Computed values

Task: estimate the HSE06 result for ScMnCo₄ [F4̄3m].
Answer: D(E) averaged from about 0.2 eV below to about 0.2 eV above EF 0.355 states/eV per atom, spin polarization around the Fermi energy -3.68 % and highest spin magnetic moment among all atomic sites 4.144 μ_B

Q: What does r²SCAN-L give for VFe₃ [Pm3̄m] ([111] axis strained by +1%, remaining dimensions unchanged) (remark: doubtful)?
A: The D(E) averaged from about 0.2 eV below to about 0.2 eV above EF is 0.996 states/eV per atom, the average Fermi velocity is 2.293 10⁵ m/s, the spin polarization around the Fermi energy is -85.53 %, the highest spin magnetic moment among all atomic sites is 2.160 μ_B, the strain energy is -0.589 meV atom⁻¹ and the uniaxial stress (tension positive) is 0.721 GPa.

Q: What does PBEsol give for tungsten (W) [P6/mmm]?
A: The D(E) averaged from about 0.2 eV below to about 0.2 eV above EF is 1.321 states/eV per atom and the average Fermi velocity is 3.591 10⁵ m/s.

Q: What does r²SCAN+SOC give for AgCu [P4/nmm]?
A: The D(E) averaged from about 0.2 eV below to about 0.2 eV above EF is 0.270 states/eV per atom and the average Fermi velocity is 11.24 10⁵ m/s.

Task: estimate the LDA result for TiNi2 [Cmcm] (+2% uniaxial strain along [010], other dimensions held) (remark: doubtful: the average over energy may be far from the value at the Fermi level itself, and can even change the other way).
Answer: D(E) averaged from about 0.2 eV below to about 0.2 eV above EF 0.907 states/eV per atom

Task: estimate the HSE06 result for TaAl₅ [Amm2].
Answer: D(E) averaged from about 0.2 eV below to about 0.2 eV above EF 0.317 states/eV per atom

Task: estimate the PBEsol result for MgAu₃B [Amm2].
Answer: D(E) averaged from about 0.2 eV below to about 0.2 eV above EF 0.341 states/eV per atom, ħω_p (directional average) 6.168 eV and bulk resistivity × MFP, directional mean 11.65 10⁻¹⁶ Ω m²

Task: estimate the HSE06+D3(BJ) result for Pt3Se4Te2 [P3m1].
Answer: D(E) averaged from about 0.2 eV below to about 0.2 eV above EF 0.234 states/eV per atom

Q: What does HSE06 give for Ti₂GaN [R3̄m] (pressure: 5 GPa)?
A: The D(E) averaged from about 0.2 eV below to about 0.2 eV above EF is 0.280 states/eV per atom and the average Fermi velocity is 4.516 10⁵ m/s.

Task: estimate the SCAN result for BaSi [Imma] (on the lattice of BaAl).
Answer: D(E) averaged from about 0.2 eV below to about 0.2 eV above EF 0.306 states/eV per atom and average Fermi velocity 4.822 10⁵ m/s

Q: What does LAK give for SrZn2P4 [I4/mmm]?
A: The D(E) averaged from about 0.2 eV below to about 0.2 eV above EF is 0.264 states/eV per atom.

Q: What does PBEsol give for Ta4WRu3 [I4/mmm]?
A: The D(E) averaged from about 0.2 eV below to about 0.2 eV above EF is 0.822 states/eV per atom, the polycrystalline shear modulus in the Voigt-Reuss-Hill approximation is 93.98 GPa, the modulus of elasticity (Hill average) is 252.8 GPa, the elastic stiffness coefficient c11 is 405.2 GPa, the elastic stiffness coefficient c12 is 197.8 GPa and the elastic stiffness coefficient c13 is 208.2 GPa.

Task: estimate the PBEsol result for Ti2CuNi3Al2 [P-4m2].
Answer: D(E) averaged from about 0.2 eV below to about 0.2 eV above EF 0.717 states/eV per atom, polycrystalline shear modulus in the Voigt-Reuss-Hill approximation 67.98 GPa, modulus of elasticity (Hill average) 180.2 GPa, elastic stiffness coefficient c11 292.0 GPa, elastic stiffness coefficient c12 78.20 GPa and elastic stiffness coefficient c13 148.0 GPa

Q: What does LDA give for titanium monofluoride (TiF) [R3̄m] ((0001) in-plane biaxial strain of +2%, no out-of-plane cell relaxation) (remark: doubtful: the average over energy may be far from the value at the Fermi level itself, and can even change the other way)?
A: The D(E) averaged from about 0.2 eV below to about 0.2 eV above EF is 0.407 states/eV per atom and the average Fermi velocity is 1.219 10⁵ m/s.

Q: What does OFR2 give for MnFe₅ [F4̄3m] (pressure: 5 GPa)?
A: The D(E) averaged from about 0.2 eV below to about 0.2 eV above EF is 0.638 states/eV per atom, the spin polarization around the Fermi energy is 13.92 % and the highest spin magnetic moment among all atomic sites is 3.447 μ_B.

Task: estimate the r²SCAN+SOC result for NbRh₂Cu [P4/mmm].
Answer: D(E) averaged from about 0.2 eV below to about 0.2 eV above EF 0.233 states/eV per atom and average Fermi velocity 5.124 10⁵ m/s

Q: What does LDA give for Hf₈CN [Fm3̄m]?
A: The D(E) averaged from about 0.2 eV below to about 0.2 eV above EF is 1.068 states/eV per atom.

Task: estimate the HISS result for PtAu [R3̄m].
Answer: D(E) averaged from about 0.2 eV below to about 0.2 eV above EF 0.340 states/eV per atom and average Fermi velocity 10.35 10⁵ m/s

Task: estimate the HSE06 result for SrCdO₂ [P4/mmm] (in the SrCuO₂ lattice).
Answer: D(E) averaged from about 0.2 eV below to about 0.2 eV above EF 0.117 states/eV per atom

Task: estimate the PBEsol result for Na2KPdCl5F [Cm].
Answer: D(E) averaged from about 0.2 eV below to about 0.2 eV above EF 0.219 states/eV per atom

Q: What does HSEsol give for GdFe₂ [Fd3̄m] (remark: not the ground state)?
A: The D(E) averaged from about 0.2 eV below to about 0.2 eV above EF is 0.657 states/eV per atom, the spin polarization around the Fermi energy is -51.04 % and the highest spin magnetic moment among all atomic sites is 6.546 μ_B.

Task: estimate the vdW-DF-cx result for Ta2Rh2In [I4/mmm].
Answer: D(E) averaged from about 0.2 eV below to about 0.2 eV above EF 0.717 states/eV per atom

Task: estimate the HSEsol result for PdNi₂Ga [P4/mmm] (+0.8% (110) biaxial strain).
Answer: D(E) averaged from about 0.2 eV below to about 0.2 eV above EF 0.242 states/eV per atom, spin polarization around the Fermi energy -8.16 %, highest spin magnetic moment among all atomic sites 0.707 μ_B, strain energy 0.256 meV atom⁻¹ and ⟨σ∥⟩ (tension positive) 3.988 GPa

Task: estimate the r²SCAN+SOC result for H-phase Ti₂AlN.
Answer: D(E) averaged from about 0.2 eV below to about 0.2 eV above EF 0.447 states/eV per atom

Q: What does HSE06 give for TiAlSi [Cmcm] (on the lattice of TiGaSi)?
A: The D(E) averaged from about 0.2 eV below to about 0.2 eV above EF is 0.326 states/eV per atom.

Q: What does r²SCAN give for HgGeSb2 [R-3m] (on the lattice of InGeSb2)?
A: The D(E) averaged from about 0.2 eV below to about 0.2 eV above EF is 0.518 states/eV per atom and the average Fermi velocity is 9.716 10⁵ m/s.

Q: What does PBEsol give for TaMoW₃ [I4mm]?
A: The D(E) averaged from about 0.2 eV below to about 0.2 eV above EF is 0.338 states/eV per atom, the polycrystalline shear modulus in the Voigt-Reuss-Hill approximation is 138.1 GPa, the modulus of elasticity (Hill average) is 357.6 GPa, the elastic stiffness coefficient c11 is 504.7 GPa, the elastic stiffness coefficient c12 is 185.0 GPa and the elastic stiffness coefficient c13 is 186.1 GPa.

Task: estimate the SOGGA result for WRuAl2 [I4/mmm].
Answer: D(E) averaged from about 0.2 eV below to about 0.2 eV above EF 0.707 states/eV per atom and average Fermi velocity 5.282 10⁵ m/s

Task: estimate the MS2 result for InGe₂Sb [I4̄2d].
Answer: D(E) averaged from about 0.2 eV below to about 0.2 eV above EF 0.031 states/eV per atom

Q: What does SCAN+rVV10 give for Fe₇Pd [R3̄m]?
A: The D(E) averaged from about 0.2 eV below to about 0.2 eV above EF is 0.493 states/eV per atom, the spin polarization around the Fermi energy is -49.41 % and the highest spin magnetic moment among all atomic sites is 2.963 μ_B.

Q: What does PBEsol give for MgPtZn [Pm]?
A: The D(E) averaged from about 0.2 eV below to about 0.2 eV above EF is 0.305 states/eV per atom, the polycrystalline shear modulus in the Voigt-Reuss-Hill approximation is 43.44 GPa, the modulus of elasticity (Hill average) is 116.4 GPa, the ħω_p (directional average) is 6.183 eV, the bulk resistivity × MFP, directional mean is 11.27 10⁻¹⁶ Ω m² and the VRH Poisson's ratio is 0.340.

Q: What does PBEsol give for Fr₂ZnF₅ [P4/mmm] (uniaxial [110] strain of -1%) (remark: doubtful: the average over energy may be far from the value at the Fermi level itself, and can even change the other way)?
A: The D(E) averaged from about 0.2 eV below to about 0.2 eV above EF is 0.888 states/eV per atom.